Computed values

Formula	Symmetry	Case	Functional	vF (Fermi-surface average) [×10⁵ m/s]
Y5Si3C	P6_3/mcm	r2SCAN structure	r2SCAN + SOC	2.30